First-principles data

Q: What does r2SCAN+rVV10 with HSE06 band edges give for Fd-3m LiZn(111) on Cm AlGa3N4(010) [wurtzite (11-20)] (remark: this method failed a lab check: a barrier's change between two metals on one substrate)?
A: The n-type barrier height is 1.64 eV and the p-type barrier height is 2.10 eV.

Q: What does r2SCAN+rVV10 give for P4/mmm MnPd(101) on P63/mmc Mg(0001)?
A: The interfacial work of separation is 2.22 J/m^2, the shortest distance across the interface is 2.57 Å and the junction contact potential is 0.940 eV.

Task: estimate the r2SCAN+rVV10 result for R-3m CuInO2(01-12) on I-42d AgInS2(101).
Answer: interfacial work of separation 0.751 J/m^2, shortest distance across the interface 2.13 Å and interface dipole -0.400 eV

Q: What does HSE06 with r2SCAN's spin-orbit shift give for PdSe2 on MoTeS?
A: The theoretical energy gap of MoTeS is 1.49 eV and the theoretical energy gap of PdSe2 is 2.25 eV.